Calculated properties

epsilon1-Cu3Ge (Pmmn), +3% biaxial strain in the (010) plane, other dimensions held; PET-OMAD-S (machine-learned potential); energy relative to the unstrained cell: 17.13 meV/atom; mean in-plane stress, positive in tension: 7.001 GPa
antiperovskite Co3InN; PBEsol+SOC; density of states within about 0.4 eV of the Fermi level: 0.818 states/eV per atom; largest spin moment on one atom: 0.890 μB; largest orbital moment on one atom, in size: 0.043 μB
C2I4S2 (No. 14); rVV10; formation energy: 0.19 eV/atom
ZrFeNiSi2 (I-4m2); PBEsol; elastic constant C33: 329.6 GPa; elastic constant C44: 115.5 GPa; Poisson's ratio (Hill average): 0.263; longitudinal speed of sound in a polycrystal: 7.209 km/s; transverse speed of sound in a polycrystal: 4.085 km/s; elastic Debye temperature: 570.5 K